First-principles data

With DFT (LDA), we obtain for Co1 Rh4 (space group #12) a density of states within about 0.4 eV of the Fermi energy of 1.368 states/eV per atom, a spin polarization near the Fermi level of -5.06 % and a highest spin magnetic moment among all atomic sites of 1.552 Bohr magnetons.
With DFT-r2SCAN, we obtain for Hf2NiSi2 (space group P4/mbm) a density of states within about 0.4 eV of the Fermi energy of 0.352 states/eV per atom.
With EAM (force field), we obtain for ordered Ta<sub>3</sub>W<sub>0.5</sub>Mo<sub>0.5</sub> (space group #139) an isotropic shear modulus μ (Hill approximation) of 78.38 GPa, a Young's modulus E in the Hill approximation of 209.0 GPa, an elastic constant C<sub>11</sub> of 324.3 GPa, an elastic constant C<sub>12</sub> of 130.0 GPa, an elastic constant C<sub>13</sub> of 170.6 GPa and an elastic constant C<sub>33</sub> of 287.2 GPa.
Calculations on Zn2SnGeAs4 (space group I-4) with DFT-r2SCAN yield an average volume per atom of 23.9 Å³ per atom.
With HSE12s, we obtain for an Al8 Ru1(001) slab (space group #139) (7.8 Å thick layer) a WF of 4.44 eV.
With r2SCAN+D4, we obtain for an ordered In<sub>0.6</sub>Al<sub>0.4</sub>P(010) slab (space group #8) (4.0 Å thick layer) an ionization energy of 5.88 eV.
Calculations on Ga-site Si (Si<sub>Ga</sub>) in Au9 Bi1 Ga2 (space group #191) (1 in every 6 substituted) with r2SCAN+D3(BJ)-ATM yield a substitution energy E<sub>sub</sub> of 0.78 eV.
Calculations on Pb substituting for Si (site 3 of 3) in Y2Ir3GaSi4 (space group C222) (1 in 12) with DFT-HSE06 yield a substitution energy E<sub>sub</sub> of 1.54 eV.
With DFT-r2SCAN, we obtain for a neutral C monovacancy (V<sub>C</sub>) (site 1 of 4) in C4 Ge3 Si6 Sn1 (space group #8) (42-atom supercell) (remark: doubtful: a label or description may not fit the structure that was computed) a density of states within about 0.4 eV of the Fermi energy of 0.170 states/eV per atom.
Calculations on As2 Ca1 Co4 (space group #136) with PBEsol+DMFT yield a maximum dynamically screened moment of a d shell in the paramagnetic state of 0.457 Bohr magnetons, a largest instantaneous d-shell moment m<sub>inst</sub> of 1.507 Bohr magnetons and a quasiparticle mass renormalisation of 1.804.
With DFT-HSE06, we obtain for a Ta2 Ti2 Zn1(001) slab (space group #69) (11.0 Å thick layer) a density of states within about 0.2 eV of the Fermi energy of 0.780 states/eV per atom.
With DFT-HSE06, we obtain for Ga-site Sn (Sn<sub>Ga</sub>) (site 2 of 5) in As2 Ga5 In2 Sb5 (space group #1) (1 in every 10 substituted) a calculated occupied-unoccupied gap of 0.000 eV.
Calculations on an ordered Cs<sub>0.2</sub>Rb<sub>0.8</sub>Br(010) slab (space group #71) (10.4 Å thick layer) with DFT-r2SCAN yield an electron affinity (EA) of 1.10 eV.
Calculations on Mn-site Sb (Sb<sub>Mn</sub>) in G-phase MnAl<sub>12</sub> (1 in every 4 substituted) with r2SCAN+rVV10 yield a substitution energy E<sub>sub</sub> of 4.47 eV.
Calculations on Hf1 In2 Mn1 S6 Ti1 (space group #5) with DFT-r2SCAN yield an average volume per atom of 22.8 Å³ per atom.
Calculations on Au2AsPO8 (space group C2) with DFT-r2SCAN yield a calculated E<sub>gap</sub> of 2.22 eV.